DFT results

DFT-r2SCAN gives the (10-10) facet of 6H-perovskite Ru2InBa3O9 a surface energy per unit area of 0.9 J m-2.
r2SCAN+rVV10 gives the (13-3) surface of Mg3Se2S (space group Cc) a surface energy per unit area of 0.7 J m-2.
DFT-r2SCAN gives the (010) surface of Ta2Ni3S8 (space group Pbam) (no spin) a surface energy per unit area of 0.3 J m-2.
DFT-r2SCAN predicts that the (102) facet of In3ZrMg2 (space group P4/mmm) has a surface energy per unit area of 0.8 J m-2.
DFT-r2SCAN gives the (041) facet of AlSc3Si2 (space group Cmcm) a surface energy per unit area of 1.4 J m-2.
DFT-r2SCAN predicts that the (110) surface of CuNbO3 (space group C2/m) has a surface energy per unit area of 0.6 J m-2.
r2SCAN+rVV10 predicts that the (010) facet of ordered Mg0.25Cd0.75Te (space group Amm2) has a surface energy per unit area of 0.5 J m-2.
DFT-r2SCAN predicts that the (110) facet of ZnMg2N2 (space group I4/mmm) has a surface energy per unit area of 0.7 J m-2.